La3CoSn [Pm-3m]
functional: r²SCAN
energy of formation: -0.46 eV per atom

Sr2Pt4Ga3Sn [P-4m2]
functional: r²SCAN
energy of formation: -0.91 eV per atom

Pa2MgIr2 [P4/mbm]
functional: r²SCAN
energy of formation: -0.77 eV per atom

CaRhAs [P-62m]
functional: r²SCAN
energy of formation: -0.99 eV per atom

C12H13CdI2N5 [P-1]
functional: r2SCAN+rVV10
energy of formation: -0.07 eV per atom

Ti4TaGe3 [I4/mcm]
functional: r²SCAN
energy of formation: -0.66 eV per atom

Ca3Zn4Al7 [C2/m]
functional: r²SCAN
energy of formation: -0.28 eV per atom

BaEr2S4 [Pnma]
functional: r²SCAN
energy of formation: -2.49 eV per atom

Pb3O2(SO4) [Cmcm]
functional: r2SCAN+rVV10
energy of formation: -1.46 eV per atom
measured: Pb3O2(SO4) (phase not stated): formation enthalpy = -344 kcal/mol, or -1.49 eV/atom (298 K)

Rb2LaPuTe4 [P2/m]
functional: r2SCAN+rVV10
energy of formation: -1.60 eV per atom

K2LiIrCl6 [P-3m1]
functional: r2SCAN+rVV10
energy of formation: -1.67 eV per atom

ScNiPdPt [Pmmm]
functional: r²SCAN
energy of formation: -0.81 eV per atom

La12Cr5C15 [P-62m]
functional: r²SCAN
energy of formation: -0.27 eV per atom

Co6O5F7 [P1]
functional: r2SCAN+U
energy of formation: -1.67 eV per atom

Cs2UBr4F2 [C2/m]
functional: r2SCAN+U
energy of formation: -2.50 eV per atom

Ag4CuF7 [P-1]
functional: r2SCAN+U
energy of formation: -1.38 eV per atom

CsLu2F8 [Cmmm]
functional: r²SCAN
energy of formation: -3.77 eV per atom

Ga4Se3S [P63mc]
functional: r2SCAN+rVV10
energy of formation: -0.69 eV per atom

Y2Mg3In [Fmmm]
functional: r²SCAN
energy of formation: -0.26 eV per atom

CsK2CoH6 [R-3]
functional: r²SCAN
energy of formation: -0.25 eV per atom

MgPd2In3 [Cmcm]
functional: r²SCAN
energy of formation: -0.51 eV per atom

La2PdAg [P21/m]
functional: r²SCAN
energy of formation: -0.55 eV per atom

SrInP [Pnma]
functional: r2SCAN+rVV10
energy of formation: -0.91 eV per atom

CeNi2F8 [C2/m]
functional: r2SCAN+U
energy of formation: -2.85 eV per atom